Calculations on interstitial Na in Mg3CdTe4 (space group P-43m) (an ordered alloy) with r²SCAN+rVV10 (remark: the guest may have taken a host atom's site; this charge state isn't settled) yield a net atomic charge of Na from Bader analysis, defect charge state -1 of 0.82 e.
Calculations on sodium at the zirconium position in ZrSiO4 (zirconium silicate) (space group I41/amd) with DFT-r2SCAN yield a net atomic charge of Na from Bader analysis, defect charge state +1 of 0.88 e, a net atomic charge of Na from Bader analysis, defect charge state -1 of 0.88 e and a net atomic charge of Na from Bader analysis, defect charge state -3 of 0.88 e.